First-principles data

r2SCAN+rVV10 run on PtTe2Br [C2/m] finished: PDOS(EF) of platinum 5d orbitals per eV per atom of Pt = 0.14, PDOS(EF) of tellurium 5s orbitals per eV per atom of Te = 0.014, PDOS(EF) of tellurium 5p orbitals per eV per atom of Te = 0.50, PDOS(EF) of bromine 4p orbitals per eV per atom of Br = 0.37
r2SCAN+rVV10 run on YBaS2 [R3m] finished: PDOS(EF) of barium 5d orbitals per eV per atom of Ba = 1.00, PDOS(EF) of yttrium 4d orbitals per eV per atom of Y = 0.83, PDOS(EF) of sulfur 3p orbitals per eV per atom of S = 0.056
r²SCAN run on Sn4Ca3Ba2 [P21/c] finished: PDOS(EF) of barium 5d orbitals per eV per atom of Ba = 0.66, PDOS(EF) of calcium 3d orbitals per eV per atom of Ca = 0.57, PDOS(EF) of tin 5s orbitals per eV per atom of Sn = 0.006, PDOS(EF) of tin 5p orbitals per eV per atom of Sn = 1.17
r²SCAN run on AlMgSc2 [P4/mmm] finished: PDOS(EF) of scandium 3d orbitals per eV per atom of Sc = 0.73, PDOS(EF) of aluminum 3p orbitals per eV per atom of Al = 0.12
r²SCAN run on YAsS [I4/mmm] finished: PDOS(EF) of yttrium 4d orbitals per eV per atom of Y = 0.017, PDOS(EF) of arsenic 4s orbitals per eV per atom of As = 0.027, PDOS(EF) of arsenic 4p orbitals per eV per atom of As = 0.19, PDOS(EF) of sulfur 3p orbitals per eV per atom of S = 0.010
r²SCAN run on Y2SiAs [Cmcm] finished: PDOS(EF) of yttrium 4d orbitals per eV per atom of Y = 0.42, PDOS(EF) of silicon 3p orbitals per eV per atom of Si = 0.18, PDOS(EF) of arsenic 4s orbitals per eV per atom of As = 0.001, PDOS(EF) of arsenic 4p orbitals per eV per atom of As = 0.049
r²SCAN run on NiAs-type titanium(II) sulfide finished: PDOS(EF) of titanium 3d orbitals per eV per atom of Ti = 1.29, PDOS(EF) of sulfur 3p orbitals per eV per atom of S = 0.050
r²SCAN run on GaCuY [P63/mmc] finished: PDOS(EF) of yttrium 4d orbitals per eV per atom of Y = 0.70, PDOS(EF) of copper 3d orbitals per eV per atom of Cu = 0.15, PDOS(EF) of gallium 4s orbitals per eV per atom of Ga = 0.009, PDOS(EF) of gallium 4p orbitals per eV per atom of Ga = 0.60
r²SCAN run on Y2Co3NiAs4 [P-4m2] finished: PDOS(EF) of yttrium 4d orbitals per eV per atom of Y = 0.37, PDOS(EF) of cobalt 3d orbitals per eV per atom of Co = 0.52, PDOS(EF) of nickel 3d orbitals per eV per atom of Ni = 0.30, PDOS(EF) of arsenic 4s orbitals per eV per atom of As = 0.029, PDOS(EF) of arsenic 4p orbitals per eV per atom of As = 0.19
r²SCAN run on RhNi2Ba [Pmmn] finished: PDOS(EF) of barium 5d orbitals per eV per atom of Ba = 0.12, PDOS(EF) of nickel 3d orbitals per eV per atom of Ni = 0.70, PDOS(EF) of rhodium 4d orbitals per eV per atom of Rh = 0.86
r²SCAN run on PdAu2Zn [P4/mmm] finished: PDOS(EF) of palladium 4d orbitals per eV per atom of Pd = 0.090, PDOS(EF) of gold 5d orbitals per eV per atom of Au = 0.051, PDOS(EF) of zinc 3d orbitals per eV per atom of Zn = 0.003
r²SCAN run on InRuCoNb [F-43m] finished: PDOS(EF) of niobium 4d orbitals per eV per atom of Nb = 0.53, PDOS(EF) of cobalt 3d orbitals per eV per atom of Co = 0.41, PDOS(EF) of ruthenium 4d orbitals per eV per atom of Ru = 0.43, PDOS(EF) of indium 5s orbitals per eV per atom of In = 0.011, PDOS(EF) of indium 5p orbitals per eV per atom of In = 0.20
r²SCAN run on W4Nb4Ta3 [C2/m] finished: PDOS(EF) of tantalum 5d orbitals per eV per atom of Ta = 0.91, PDOS(EF) of niobium 4d orbitals per eV per atom of Nb = 0.87, PDOS(EF) of tungsten 5d orbitals per eV per atom of W = 0.58
r²SCAN run on RuNiNb6 [I4/mmm] finished: PDOS(EF) of niobium 4d orbitals per eV per atom of Nb = 1.02, PDOS(EF) of nickel 3d orbitals per eV per atom of Ni = 1.17, PDOS(EF) of ruthenium 4d orbitals per eV per atom of Ru = 0.74
r²SCAN run on GaAuRhLa2 [P21/m] finished: PDOS(EF) of lanthanum 5d orbitals per eV per atom of La = 0.87, PDOS(EF) of lanthanum 4f orbitals per eV per atom of La = 0.11, PDOS(EF) of rhodium 4d orbitals per eV per atom of Rh = 0.34, PDOS(EF) of gold 5d orbitals per eV per atom of Au = 0.078, PDOS(EF) of gallium 4s orbitals per eV per atom of Ga = 0.044, PDOS(EF) of gallium 4p orbitals per eV per atom of Ga = 0.77
r2SCAN+U run on BaW3O9 [Pmma] finished: PDOS(EF) of barium 5d orbitals per eV per atom of Ba = 0.007, PDOS(EF) of tungsten 5d orbitals per eV per atom of W = 0.34, PDOS(EF) of oxygen 2p orbitals per eV per atom of O = 0.022
r²SCAN run on AlGaCu2Sr [P4/nmm] finished: PDOS(EF) of strontium 4d orbitals per eV per atom of Sr = 0.59, PDOS(EF) of copper 3d orbitals per eV per atom of Cu = 0.11, PDOS(EF) of gallium 4s orbitals per eV per atom of Ga = 0.053, PDOS(EF) of gallium 4p orbitals per eV per atom of Ga = 0.51, PDOS(EF) of aluminum 3p orbitals per eV per atom of Al = 0.70
r²SCAN run on Zr9Al4O3 [P63/mmc] finished: PDOS(EF) of zirconium 4d orbitals per eV per atom of Zr = 0.99, PDOS(EF) of aluminum 3p orbitals per eV per atom of Al = 0.22, PDOS(EF) of oxygen 2p orbitals per eV per atom of O = 0.087
r²SCAN run on Cr4Y2Si3C3 [C2/c] finished: PDOS(EF) of yttrium 4d orbitals per eV per atom of Y = 0.16, PDOS(EF) of chromium 3d orbitals per eV per atom of Cr = 0.36, PDOS(EF) of silicon 3p orbitals per eV per atom of Si = 0.10, PDOS(EF) of carbon 2p orbitals per eV per atom of C = 0.058
r²SCAN run on Au2PtLa8 [C2/m] finished: PDOS(EF) of lanthanum 5d orbitals per eV per atom of La = 0.81, PDOS(EF) of lanthanum 4f orbitals per eV per atom of La = 0.11, PDOS(EF) of platinum 5d orbitals per eV per atom of Pt = 0.16, PDOS(EF) of gold 5d orbitals per eV per atom of Au = 0.057
r²SCAN run on BaAu2Si2 [Fddd] finished: PDOS(EF) of barium 5d orbitals per eV per atom of Ba = 0.41, PDOS(EF) of gold 5d orbitals per eV per atom of Au = 0.064, PDOS(EF) of silicon 3p orbitals per eV per atom of Si = 0.28
r²SCAN run on Cu14IrNi [Amm2] finished: PDOS(EF) of nickel 3d orbitals per eV per atom of Ni = 1.44, PDOS(EF) of iridium 5d orbitals per eV per atom of Ir = 1.25, PDOS(EF) of copper 3d orbitals per eV per atom of Cu = 0.14
r2SCAN+rVV10 run on SnLa6P2Te3 [C2/m] finished: PDOS(EF) of tellurium 5p orbitals per eV per atom of Te = 0.077
r²SCAN run on Sc3Se [Pnma] finished: PDOS(EF) of scandium 3d orbitals per eV per atom of Sc = 0.32, PDOS(EF) of selenium 4p orbitals per eV per atom of Se = 0.013